We ran AM05 on Mo substituting for W in hexagonal WC [P-6m2] (5.56% Mo) and found that its DOS within ~0.4 eV of EF is 0.161 states/eV per atom. We ran r²SCAN+SOC on Ti2CN [Pmmn] and found that its DOS within ~0.4 eV of EF is 0.287 states/eV per atom.